Hf on Al's site next to interstitial O in alpha-Al2O3 (R-3c) (charge +2, spin 1/2, about C1 symmetry, nucleus: O with 4 Al at 1.89 to 1.95 Å, 2.27 Å from the atom with the most spin) was studied in HSE06, where its net p-electron spin within the atom's projector augmented-wave sphere equals 0.037 electrons. Within HSE06, Mn(Zr) in m-zirconium dioxide (charge -2, spin 5/2, about C1 symmetry, nucleus: O with 3 Zr at 2.10 to 2.19 Å and 1 Mn at 2.45 Å, 2.45 Å from the atom with the most spin) is found to have a net p-electron spin within the atom's projector augmented-wave sphere of 0.015 electrons. Si(Hf)–C(O) in monoclinic hafnia (charge -1, spin 1/2, on the O site with 4 Hf at a mean 2.20 Å, about C1 symmetry, nucleus: O with 3 Hf at 2.03 to 2.14 Å, 3.06 Å from the atom with the most spin) was studied in HSE06 (remark: this charge is never the stable one), where its net p-electron spin within the atom's projector augmented-wave sphere equals 0.017 electrons. Within HSE06, S(N)–Fe(Ga) in wurtzite gallium nitride (charge +1, spin 5/2, about C3v symmetry, nucleus: N with 1 Fe at 1.93 Å and 3 Ga at 1.94 to 1.96 Å, 1.93 Å from the atom with the most spin, mean of 3 alike) is found to have a net p-electron spin within the atom's projector augmented-wave sphere of 0.113 electrons. W(In)–N(O) in InGaZnO4 (IGZO) (P2/m, no. 10) (Ga and Zn ordered in rows, charge +1, spin 1/2, on the In site with 6 O at a mean 2.19 Å and the O site with 1 Ga and 3 In at a mean 2.15 Å, about Cs symmetry, nucleus: N with 1 W at 1.80 Å, 1 Ga at 2.04 Å and 2 In at 2.37 Å, part of the defect, 1.8 Å from the atom with the most spin) was studied in HSE06 (remark: sensitive to the k-mesh), where its net p-electron spin within the atom's projector augmented-wave sphere equals -0.039 electrons. Within HSE06, Hg(Ga) in β-gallium(III) oxide (C2/m, no. 12) (charge 0, spin 1/2, on the Ga site with 6 O at a mean 2.00 Å, about C1 symmetry, nucleus: O with 3 Ga at 1.87 to 2.10 Å and 1 Hg at 2.23 Å, 2.23 Å from the atom with the most spin) is found to have a net p-electron spin within the atom's projector augmented-wave sphere of 0.126 electrons. F(O)–Al(Si) in hafnon (hafnium silicate) (charge +1, spin 1/2, about C1 symmetry, nucleus: O with 1 Si at 1.63 Å and 2 Hf at 2.11 to 2.31 Å, 2.76 Å from the atom with the most spin) was studied in HSE06, where its net p-electron spin within the atom's projector augmented-wave sphere equals 0.031 electrons. Within HSE06, Li(i)–Ge(Si) in α-quartz silica (charge 0, spin 1/2, about C1 symmetry, nucleus: O with 1 Si at 1.60 Å and 1 Ge at 1.78 Å, 1.78 Å from the atom with the most spin) (remark: this charge is never the stable one) is found to have a net p-electron spin within the atom's projector augmented-wave sphere of 0.051 electrons. Within HSE06, F(O)–Al(Ti) in anatase titanium dioxide (charge +1, spin 1/2, about C1 symmetry, nucleus: O with 3 Ti at 1.92 to 1.99 Å, 2.73 Å from the atom with the most spin) (remark: a lower, rearranged state exists) is found to have a net p-electron spin within the atom's projector augmented-wave sphere of 0.031 electrons. Within HSE06, Cu on B's site in BN (F-43m) (charge 0, spin 1, about C2v symmetry, nucleus: N with 4 B at 1.55 to 1.57 Å, 4.02 Å from the atom with the most spin, mean of 4 alike) is found to have a net p-electron spin within the atom's projector augmented-wave sphere of 0.018 electrons. Al(Hf)–Al(Hf) in HfZrO4 (HZO) (Pc, no. 7) (polar orthorhombic phase, Hf and Zr in alternate (001) planes, charge -1, spin 1/2, about C1 symmetry, nucleus: O with 1 Al at 1.86 Å, 1 Zr at 2.17 Å and 1 Hf at 2.26 Å, 2.86 Å from the atom with the most spin) was studied in HSE06 (remark: this charge is never the stable one), where its net p-electron spin within the atom's projector augmented-wave sphere equals 0.027 electrons. Ti(Mg)–Al(Mg) in MgO (magnesium oxide) (Fm-3m, no. 225) (charge 0, spin 3/2, about C2v symmetry, nucleus: O with 6 Mg at 2.09 to 2.11 Å, 3.63 Å from the atom with the most spin, mean of 4 alike) was studied in HSE06, where its net p-electron spin within the atom's projector augmented-wave sphere equals 0.001 electrons. Within HSE06, Sn(C)–O(C) in cubic diamond (carbon) (charge +1, spin 1/2, about Cs symmetry, nucleus: O with 2 C at 1.45 Å and 1 Sn at 1.88 Å, part of the defect, 2.09 Å from the atom with the most spin) is found to have a net p-electron spin within the atom's projector augmented-wave sphere of 0.051 electrons. Ni(Sn) in tetragonal rutile tin dioxide (charge +1, spin 1/2, about C2v symmetry, nucleus: O with 1 Ni at 1.93 Å and 2 Sn at 2.30 Å, with the most spin) was studied in HSE06, where its net p-electron spin within the atom's projector augmented-wave sphere equals 0.734 electrons. Ag on Si's site in beta-Si3N4 (P63/m) (charge 0, spin 3/2, about Cs symmetry, nucleus: N with 2 Si at 1.71 Å and 1 Ag at 2.05 Å, 3.07 Å from the atom with the most spin) was studied in HSE06, where its net p-electron spin within the atom's projector augmented-wave sphere equals 0.334 electrons. Within HSE06, N(i)–B(Al) in wurtzite aluminum nitride (P6_3mc, no. 186) (charge +2, spin 1/2, about Cs symmetry, nucleus: N with 2 N at 1.40 to 1.41 Å and 1 B at 1.45 Å, part of the defect and with the most spin) is found to have a net p-electron spin within the atom's projector augmented-wave sphere of 0.425 electrons. Within HSE06, v(O)–Al(Y) in cubic yttria (charge -1, spin 1/2, on the Y site with 6 O at a mean 2.28 Å, about C1 symmetry, nucleus: O with 4 Y at 2.24 to 2.34 Å, 6.18 Å from the atom with the most spin) is found to have a net p-electron spin within the atom's projector augmented-wave sphere of 0.005 electrons. Within HSE06, Cu(Ge) in rutile germania (P4_2/mnm, no. 136) (charge 0, spin 3/2, about Cs symmetry, nucleus: O with 2 Ge at 1.82 to 1.87 Å and 1 Cu at 1.94 Å, 1.94 Å from the atom with the most spin) is found to have a net p-electron spin within the atom's projector augmented-wave sphere of 0.112 electrons.